PBE predicts that Ta2NbP3 (space group P-6m2) has an enthalpy of formation of -0.99 eV per atom.
r2SCAN predicts that CoV2 (space group Fm-3m) has an enthalpy of formation of 0.41 eV per atom.
LDA gives SbB3N4 (space group P-6m2) an enthalpy of formation of 0.77 eV per atom.
r2SCAN predicts that SrPbTi2O6 (space group I4mm) has an enthalpy of formation of -3.03 eV per atom.
r2SCAN predicts that Zr3PtSi4 (space group Pm) (remark: doubtful: it includes the strain energy of another functional's geometry) has an enthalpy of formation of -0.72 eV per atom.
PBE gives In4S (space group P-421c) (remark: doubtful: it includes the strain energy of another functional's geometry) an enthalpy of formation of -0.03 eV per atom.
PET-OMat-S (machine-learned potential) predicts that GaInSb2 (space group P3m1) has an enthalpy of formation of -0.10 eV per atom.
PBEsol gives Sr3Nb2S7 (space group C2/m) an enthalpy of formation of -1.54 eV per atom.
LDA gives Ba2TiRuO6 (space group Pmm2) an enthalpy of formation of -3.01 eV per atom.
LAK gives RuRh2Co3 (space group P3m1) (remark: doubtful: it includes the strain energy of another functional's geometry) an enthalpy of formation of 0.08 eV per atom.
PBEsol gives Fe4Ni (space group R-3m) (remark: doubtful: it includes the strain energy of another functional's geometry) an enthalpy of formation of 0.13 eV per atom.
WC gives AlTaO4 (space group Pbcn) (remark: doubtful: it includes the strain energy of another functional's geometry) an enthalpy of formation of -2.98 eV per atom.
PET-OMat-S (machine-learned potential) gives AlBN2 (space group R3m) an enthalpy of formation of -0.98 eV per atom.
PBEsol gives Ta2Nb3N5 (space group P-6m2) an enthalpy of formation of -1.37 eV per atom.
PBEsol gives Sr6CN2S (space group P4/mmm) an enthalpy of formation of -0.37 eV per atom.
r2SCAN+rVV10 gives Al4Se3Te3 (space group P2/m) (remark: doubtful: it includes the strain energy of another functional's geometry) an enthalpy of formation of -0.62 eV per atom.
PBEsol gives MgZnSe2 (space group P3m1) an enthalpy of formation of -0.92 eV per atom.
PBEsol+D3 predicts that Si3P4 (space group P31c) (remark: doubtful: it includes the strain energy of another functional's geometry) has an enthalpy of formation of 0.00 eV per atom.
r2SCAN+rVV10 predicts that Zr2CrSi6 (space group C222) (remark: doubtful: it includes the strain energy of another functional's geometry) has an enthalpy of formation of -0.33 eV per atom.
PET-OMAD-S (machine-learned potential) predicts that AlB3As4 (space group C2/m) (remark: doubtful: it includes the strain energy of another functional's geometry) has an enthalpy of formation of 0.22 eV per atom.
LDA predicts that a sheet of SnO has an enthalpy of formation of -1.38 eV per atom.
r2SCAN gives SrCaRuO4 (space group I4mm) (remark: doubtful: it includes the strain energy of another functional's geometry) an enthalpy of formation of -2.31 eV per atom.
MACE-MPA-0 (machine-learned potential) predicts that Mo4SeS (space group P-3m1) (remark: doubtful: it includes the strain energy of another functional's geometry) has an enthalpy of formation of 0.09 eV per atom.
WC gives In2PSb (space group R3m) (remark: doubtful: it includes the strain energy of another functional's geometry) an enthalpy of formation of -0.08 eV per atom.